Simulation summary

- amorphous SiO2 slab with 4.1 Si-bound CH3 groups per nm² of surface, etch step (*O)3Si(CH3) + HCl(g) → (*O)2SiCl(CH3) + *OH (HCl breaking the Si-O back bond), at the silicon atom originally bound to oxygen at 1.61, 1.64 and 1.66 Å and to carbon at 1.84 Å, with the 1.66 Å bond being cleaved, 1.45 nm² slab model: r2SCAN+rVV10 (remark: one patch of a glass that a learned potential made; one site of one small amorphous model; charges from the smooth valence density) Bader charge of the reacting O atom at the transition state -1.55 e, Bader charge of the reacting Si atom at the transition state 3.01 e, Bader charge of the reacting Cl atom at the transition state -0.72 e, Bader charge of the reacting H atom at the transition state 0.68 e